Simulation summary

| Formula | Symmetry | System | Functional | Remark | Result | experiment |
|---|---|---|---|---|---|---|
| C₃Ge₂Si₃Sn₂ | #160 | - | r2SCAN | - | density of states within about 0.2 eV of the Fermi energy 0.161 states/eV per atom | - |
| Pt2Al3 | P-3m1 | - | AM05 | - | volume 15.9 Å³ per atom | - |
| ordered NiSi₀.₂₅Ge₀.₇₅ | #6 | +1% uniaxial strain along [010] | PET-OMAD-S (machine-learned potential) | - | strain energy per atom 0.227 meV atom⁻¹; uniaxial stress (tension positive) 0.581 GPa | - |
| C₂CrTa | #123 | - | MACE-MPA-0 (machine-learned potential) | - | E_form -0.24 eV per atom | - |
| WC-type vanadium mononitride | - | - | r2SCAN | doubtful: it includes the strain energy of another functional's geometry | E_form -1.37 eV per atom | VN (Fm-3m): formation enthalpy = -217.2 kJ/mol (298 K) |
| Au₂Cd₃Ni₃ | #47 | - | PBEsol | doubtful | density of states within about 0.2 eV of the Fermi energy 0.422 states/eV per atom | - |
| RbBiO2 | R-3m | - | MACE-MPA-0 (machine-learned potential) | - | lowest Γ-point phonon frequency excluding acoustic modes (imaginary reported as negative) -80.91 cm^-1 | - |
| AgCrF₆Mg | #150 | - | PBE+U | - | highest spin magnetic moment among all atomic sites 2.910 μ_B | - |
| CoSO4 | Cmcm | spins alternating (001) planes | PBEsol | - | highest spin magnetic moment among all atomic sites 2.669 μ_B | CoSO4 (α, Cmcm): ordered moment = 3.3 μB (for Co, 4.2 K) |
| Hg2ZnTe3 | Imm2 | +0.75% biaxial strain in the (010) plane | PET-OMAD-S+D3(BJ) (machine-learned potential) | without LO-TO splitting | top zone-centre optical mode 188 cm^-1 | - |
| GeSiC2 | P-6m2 | - | HSE03 | - | calculated Eg^dir 0.822 eV | - |
| Cd6ZnS7 | Cm | - | PET-OMAD-S (machine-learned potential) | - | compression modulus 61 GPa | - |